[LDA] Bi2Se3, isolated sheet: ionization energy = 5.96 eV
[LDA] SnS2, isolated sheet: ionization energy = 6.92 eV
[PBE+D3(BJ)] InTe, isolated sheet, double layer, 180° relative rotation, Te facing a hollow of the other layer: ionization energy = 4.96 eV
[PBE+D3(BJ)] In2SeS, isolated sheet, 180°-twisted bilayer, Se-on-S stacking (remark: doubtful): ionization energy = 6.16 eV